Calculated properties

| Formula | Symmetry | System | Functional | Remark | Result |
|---|---|---|---|---|---|
| HfNbTi<sub>2</sub>O<sub>8</sub> | No. 8 | +1.5% equibiaxial strain in (001), other strain components zero | GGA-PBE | doubtful | density of states within about 0.4 eV of the Fermi level 0.370 states/eV per atom |
| AgInFe<sub>4</sub>O<sub>8</sub> | No. 216 | - | GGA-PBE | not the ground state; doubtful: the average over energy may be far from the value at the Fermi level itself, and can even change the other way | density of states within about 0.4 eV of the Fermi level 0.761 states/eV per atom; spin polarisation near the Fermi level -0.96 % |
| SiWO<sub>5</sub> | No. 47 | under an applied pressure of 8 GPa | DFT-LDA | - | density of states within about 0.4 eV of the Fermi level 0.346 states/eV per atom |
| Si3C2Ge | Cm | - | r²SCAN | - | density of states within about 0.4 eV of the Fermi level 0.143 states/eV per atom |
| LiV2O4 | Fd-3m | -4.5% uniaxial strain along [001] | SCAN | - | density of states within about 0.4 eV of the Fermi level 0.300 states/eV per atom; spin polarisation near the Fermi level 91.70 %; largest spin moment on one atom 1.406 μB |
| ordered W<sub>0.5</sub>Mo<sub>0.5</sub>SeTe | No. 11 | - | r²SCAN+rVV10 | - | density of states within about 0.4 eV of the Fermi level 0.260 states/eV per atom |
| ordered TaAs<sub>0.5</sub>P<sub>0.5</sub> | No. 25 | - | GGA-PBEsol | - | density of states within about 0.4 eV of the Fermi level 0.194 states/eV per atom |
| Ti<sub>8</sub>Mo<sub>4</sub>CN<sub>3</sub> | No. 164 | same cell size and shape as Zr<sub>8</sub>Mo<sub>4</sub>CN<sub>3</sub> | r²SCAN | - | density of states within about 0.4 eV of the Fermi level 1.110 states/eV per atom |
| WSTe | No. 6 | - | PBE+D3(BJ) | - | density of states within about 0.4 eV of the Fermi level 0.299 states/eV per atom |
| CoNiSb<sub>6</sub> | No. 12 | - | r²SCAN | - | density of states within about 0.4 eV of the Fermi level 0.390 states/eV per atom |
| W2MoReS8 | P-6m2 | at 0.5 GPa | DFT-LDA | - | density of states within about 0.4 eV of the Fermi level 0.302 states/eV per atom |
| Cu<sub>2</sub>NiSe<sub>3</sub> | No. 187 | under an applied pressure of 4.5 GPa | rVV10 | - | density of states within about 0.4 eV of the Fermi level 0.635 states/eV per atom; spin polarisation near the Fermi level -11.02 %; largest spin moment on one atom 0.319 μB |
| ordered WSe<sub>0.25</sub>Te<sub>1.75</sub> | No. 6 | shear strain of +3.38% between the [001] and [010] directions | PBE+D3(BJ) | - | density of states within about 0.4 eV of the Fermi level 0.286 states/eV per atom; energy relative to the unstrained cell 3.093 meV/atom; shear stress 1.180 GPa |
| WMoO6 | P4/mmm | P4/mmm order with 33% unlike pairs | GGA-PBE | - | density of states within about 0.4 eV of the Fermi level 0.131 states/eV per atom; energy relative to the Fm-3m order -1.161 meV/atom |
| GaB<sub>5</sub>N<sub>3</sub>As<sub>3</sub> | No. 156 | under an applied pressure of 4.5 GPa | r²SCAN+rVV10 | - | density of states within about 0.4 eV of the Fermi level 0.105 states/eV per atom |
| W3Mo5N8 | P3m1 | +2.4% uniaxial strain along [0001] | GGA-PBEsol | - | density of states within about 0.4 eV of the Fermi level 0.394 states/eV per atom; energy relative to the unstrained cell 11.65 meV/atom; uniaxial stress, positive in tension 15.93 GPa |